With DFT-r2SCAN, we obtain for the point defect Au_{i} in GaP a distance from the Au atom to its nearest neighbour, P (charge +1) of 2.34 Å, a distance from the Au atom to its nearest neighbour, P (charge 0) of 2.27 Å and a distance from the Au atom to its nearest neighbour, P (charge -1) of 2.27 Å.